Computed values

compound, symmetry, method, mean bond length between the Mo site and its 10 nearest neighbours [Å]
NbMo2Si6, "C2/m, no. 12", DFT (PBE), 2.641
HfTaMoSi6, "P2, no. 3", DFT (PBEsol), 2.684